Within r2SCAN, V$_{3}$PtN (#221) is found to have an electronic density of states near the Fermi level (within about 0.2 eV) of 0.898 states/eV per atom.
Within HSE06, CrNi3S4 (P-43m) is found to have a computed band-gap energy of 0.0 eV.
Within HSE06, ordered In$_{0.25}$Al$_{0.75}$P (#25) is found to have a computed band-gap energy of 2.2 eV.
Within r2SCAN+SOC, BaRhAg2 (R-3m) is found to have a formation enthalpy of -0.1 eV atom⁻¹.